Computed values

The band of the rock of CH3 bonded to Si (mixed with the motion of the slab's own bonds; the highest in wavenumber of 3 such; 4 modes per cell) at the reacting site before the step O-H* + HfCl4 → O-HfCl3* + HCl on α-cristobalite SiO2(101) surface with 2.4 trimethylsiloxy and 2.4 OH groups per nm² (1.6 nm² supercell) was studied in r2SCAN+rVV10 (remark: not checked against measurements; one of several forms of this termination; less sure, as it couples to atoms that were held), where its infrared intensity (per cell, field normal to the surface) equals 44 km/mol. A C atom (bonded to 3 H and C; one of 8 alike) of intact adsorbed Ti(OiPr)4 on pristine MgO(100) (adsorbate coverage of 0.57 per nm²) was studied in r2SCAN+rVV10, where its bond length C-H equals 1.09 Å, its bond length C-C equals 1.52 Å and its height above the adsorbate-free surface's top heavy atom equals 4.0 Å.